First-principles data

r2SCAN run on Cl_O-substituted α-Ga2O3 (R-3c) at an Cl fraction of 1.04% on the O site, 6.5×10²⁰ cm⁻³, periodic charge-neutral doping, pristine r2SCAN lattice constants (remark: not checked against measurements) finished: spin-orbit correction to the Fermi energy measured from the conduction band minimum of the undoped host with rigid bands at the same electron density = 0.000 eV
r2SCAN run on cubic SrTiO3 (Pm-3m) doped with Cl on 1.23% of the O sites (6.2×10²⁰ cm⁻³), periodic charge-neutral doping, pristine r2SCAN lattice constants (remark: not checked against measurements; forms that distort the whole host were lower) finished: spin-orbit correction to the Fermi energy measured from the conduction band minimum of the undoped host with rigid bands at the same electron density = 0.009 eV
r2SCAN run on heavily beryllium-doped BP (F-43m, 2.7×10²¹ dopant atoms/cm³ on 6.25% of the boron sites), periodic charge-neutral doping, pristine r2SCAN lattice constants (remark: not checked against measurements) finished: change in the Fermi level's distance below the VBM on including SOC (rigid bands of the undoped host holding as many holes) = 0.014 eV
r2SCAN run on MgZnO2 (Pmc21) with In on 3.12% of the Mg sites (6.6×10²⁰ cm⁻³), ordered alloy, periodic array of neutral dopants, at the undoped r2SCAN lattice (remark: not checked against measurements) finished: spin-orbit correction to the Fermi energy measured from the conduction band minimum of the undoped host with rigid bands at the same electron density = 0.000 eV
r2SCAN run on F-43m GaP containing 7.7×10²⁰ cm⁻³ of S_P defects (3.12% of P sites), periodic charge-neutral doping, pristine r2SCAN lattice constants (remark: not checked against measurements) finished: spin-orbit correction to the Fermi energy measured from the conduction band minimum of the undoped host with rigid bands at the same electron density = 0.000 eV
r2SCAN run on F-43m AlSb containing 5.4×10²⁰ cm⁻³ of Cd_Al defects (3.12% of Al sites), neutral dopants in a periodic supercell, undoped r2SCAN+rVV10 lattice parameters (remark: not checked against measurements) finished: change in the Fermi level's distance below the VBM on including SOC (rigid bands of the undoped host holding as many holes) = 0.132 eV
r2SCAN run on GaAlAs2 (P-4m2) with S on 1.56% of the As sites (3.4×10²⁰ cm⁻³), ordered alloy, periodic array of neutral dopants, at the undoped r2SCAN lattice (remark: not checked against measurements) finished: spin-orbit correction to the Fermi energy measured from the conduction band minimum of the undoped host with rigid bands at the same electron density = -0.001 eV
r2SCAN run on β-Ga2O3 (C2/m) with Ta on 2.5% of the Ga sites (9.5×10²⁰ cm⁻³), periodic array of neutral dopants, site beside 6 O, at the undoped r2SCAN lattice, site symmetry m (remark: not checked against measurements) finished: spin-orbit correction to the Fermi energy measured from the conduction band minimum of the undoped host with rigid bands at the same electron density = 0.000 eV
r2SCAN run on F-43m AlAs containing 3.4×10²⁰ cm⁻³ of Be_Al defects (1.56% of Al sites), periodic charge-neutral doping, pristine r2SCAN lattice constants (remark: not checked against measurements) finished: change in the Fermi level's distance below the VBM on including SOC (rigid bands of the undoped host holding as many holes) = 0.065 eV